Calculated properties

Within r²SCAN+rVV10, Hg4ZnAs2Cl4 (space group I-4) is found to have a volume of 33 Å3/atom. CrB-type YGe was studied in r²SCAN, for the best-conducting or the mean polarisation (remark: above a zero of ε1 at 1.38 eV that is too damped to count), where its energy of the lowest-lying plasmon mode for the most conducting or the mean polarization equals 15.13 eV. The (11-2) surface of Ca4(O2)F6 (space group C2/m) was studied in r²SCAN+rVV10, where its surface formation energy equals 0.6 J m-2. Ta$_5$Sb$_3$As (space group Cm, monoclinic) was studied in r²SCAN+rVV10, where its volume equals 20 Å3/atom. Within r²SCAN, harmonic, Cs2Tl8Al10HfGe9O40 (space group P-4) is found to have a lowest optical phonon frequency ω$_{opt}$(Γ) in r2SCAN (< 0 if imaginary) of 20 cm-1, a r2SCAN frequency of the highest-lying Γ phonon before the LO-TO correction of 963 cm-1, a r2SCAN minimum phonon frequency ω$_{min}$ over cell-doubling modes (< 0 if imaginary) of 14 cm-1, a largest imaginary phonon frequency (r2SCAN, given as negative, 0 if none) of 0 cm-1, a maximum phonon frequency (r2SCAN) of 963 cm-1 and an average phonon frequency (r2SCAN) of 382 cm-1. Sc$_3$AlB (space group Pm$\bar{3}$m, cubic) was studied in r2SCAN meta-GGA, where its B$_0$ equals 83 GPa. Ta$_4$N$_5$ (space group I4/m, tetragonal) was studied in r2SCAN meta-GGA, where its intermediate principal plasma energy normalized to the largest equals 0.36, its luminous transmittance in daylight (200 nm film) equals 0.00 %, its plasmonic FOM (−Re ε/Im ε) at 555 nm equals 0.30, its 555 nm reflectivity equals 66 % and its difference in %R between polarizations (λ = 555 nm) equals 8 points. Li2NbN2 (space group P-3m1) was studied in r²SCAN+D4, where its net magnetic moment μ equals 0.0 μ_B/atom. Cu$_{13}$Mg$_3$Co$_4$Pt$_3$Rh$_3$O$_{26}$ (space group R3, rhombohedral) was studied in r²SCAN+U, where its volume equals 11 Å3/atom. W2OsIr (space group Pmm2) was studied in r2SCAN meta-GGA, where its G-modulus equals 166 GPa and its Young's modulus E equals 431 GPa. K$_2$Cu$_3$(SeO$_3$)$_4$ (space group P$\bar{1}$, triclinic) was studied in r²SCAN+U, where its mass per unit volume equals 4.18 g/cm³ and its E$_{compound}$ − E$_{competing}$ phases equals 1 meV/atom. Within r2SCAN meta-GGA, a Pd$_2$Ga$_2$O$_7$(001) slab (space group P2/m, monoclinic) (remark: may be polar) is found to have a surface formation energy of 1.0 J m-2. Within r2SCAN meta-GGA, PtGaO$_2$ (space group P6$_3$/mmc, hexagonal) is found to have a current spin polarization (I$_{maj}$ − I$_{min}$)/(I$_{maj}$ + I$_{min}$) of 0.00 %, a ħω_p (minimum over directions) of 0.47 eV, a plasma frequency maximized over polarization directions of 5.56 eV, a resistivity–mean free path product of 22.9 10⁻¹⁶ Ω m², a resistivity times electron mean free path along the axis where the product is smallest of 15.3 10⁻¹⁶ Ω m² and an rms Fermi velocity of 9.04 10⁵ m/s. NaCu$_2$VS$_4$ (space group P$\bar{4}$2m, tetragonal) was studied in HSE06 hybrid DFT, where its calculated min. direct gap equals 2.18 eV. Cs8Hf5O2H2F30 (space group P-1) was studied in r²SCAN+rVV10, where its G-modulus equals 14 GPa and its Young's modulus E equals 35 GPa. Within r²SCAN+U, FeGaRh$_2$O$_6$ (space group R3, rhombohedral) is found to have a volume of 10 Å3/atom.